First-principles data

Calculations on Rb₄(N₃)₃I in Im3̄ with HSE yield a calculated band gap of 5.29 eV. Calculations on GaOF in Pna2₁ with HSE yield a calculated band gap of 4.70 eV.